DFT results

reaction RuH(PF₃)₄(g) + e⁻ → RuH(PF₃)₃⁺(g) + PF₃(g) + 2e⁻ by ωB97M-V//ωB97X-D3(BJ) (remark: not checked against measurements) → thermochemical onset at 0 K 8.95 eV
electron ionization of gaseous C₂F₅I with neutral loss of CF₂I to leave CF₃⁺ and 2 free electrons, parent molecule: pentafluoroiodoethane by CCSD(T)//ωB97X-D3(BJ) → thermochemical onset at 0 K 12.94 eV
GeF + O⁻ channel of DEA to gaseous GeOF by r²SCAN-D4//ωB97X-D3(BJ) (remark: not checked against measurements) → thermochemical onset at 0 K 2.78 eV
the gas-phase dissociative ionization e⁻ + ZnMe(OPh) → ZnMe + OPh⁺ + 2 e⁻ by PBE0-D3(BJ)//ωB97X-D3(BJ) (remark: not checked against measurements) → thermochemical onset at 0 K 11.74 eV
SnO + O⁺ + 2e⁻ channel in the electron ionization of gas-phase SnO₂ by ωB97M-V//ωB97X-D3(BJ) (remark: not checked against measurements) → thermochemical onset at 0 K 16.07 eV
gas-phase dissociative electron attachment e⁻ + B(vinyl)Cl2 → B(vinyl)Cl + Cl⁻ by PBE0-D3(BJ)//ωB97X-D3(BJ) (remark: not checked against measurements) → thermochemical onset at 0 K 1.62 eV
reaction BCl(OH₂)(g) + e⁻ → BCl⁺(g) + H₂O(g) + 2e⁻ by ωB97M-V//ωB97X-D3(BJ) (remark: not checked against measurements) → thermochemical onset at 0 K 10.04 eV
gas-phase dissociative ionization e⁻ + P(NMe2)3 → P(NMe2)2 + NMe2⁺ + 2 e⁻ by r²SCAN-D4//ωB97X-D3(BJ) (remark: not checked against measurements; a ground state's spin is unsure; the ion is taken intact, though it has a lower isomer) → thermochemical onset at 0 K 11.21 eV
gas-phase dissociative ionization e⁻ + SiH3(CH2tBu) → SiH2(CH2tBu)⁺ + H + 2 e⁻ by B2GP-PLYP-D3(BJ)//ωB97X-D3(BJ) (remark: not checked against measurements) → thermochemical onset at 0 K 10.55 eV
OH⁺ + Mn + 2e⁻ fragmentation channel of gas-phase Mn(OH) under electron ionization by CCSD(T)//ωB97X-D3(BJ) (remark: not checked against measurements) → thermochemical onset at 0 K 16.27 eV
gas-phase ion-pair formation e⁻ + Si(NMe2)3(OiPr) → Si(NMe2)3⁺ + OiPr⁻ + e⁻ by r²SCAN-D4//ωB97X-D3(BJ) (remark: not checked against measurements) → thermochemical onset at 0 K 8.24 eV
reaction Co(CO)₂(NO)(OH₂)(g) + e⁻ → Co(CO)(NO)(OH₂)⁺(g) + CO(g) + 2e⁻ by PBE0-D3(BJ)//ωB97X-D3(BJ) (remark: not checked against measurements) → thermochemical onset at 0 K 7.97 eV
dissociative electron capture by gaseous ZrHF to give ZrH⁻ and atomic fluorine by r²SCAN-D4//ωB97X-D3(BJ) (remark: not checked against measurements) → thermochemical onset at 0 K 6.08 eV
the gas-phase dissociative ionization e⁻ + RhCl(CO)2 → RhCl(CO) + CO⁺ + 2 e⁻ by r²SCAN-D4//ωB97X-D3(BJ) (remark: not checked against measurements; a ground state's spin is unsure) → thermochemical onset at 0 K 16.04 eV
gas-phase dissociative electron attachment e⁻ + SnMeBr2 → SnMeBr⁻ + Br by CCSD(T)//ωB97X-D3(BJ) (remark: not checked against measurements) → thermochemical onset at 0 K 0.65 eV
polar dissociation of [GaI₃]2(g) into GaI₃⁺ and GaI₃⁻ by electron impact by ωB97M-V//ωB97X-D3(BJ) (remark: not checked against measurements) → thermochemical onset at 0 K 7.96 eV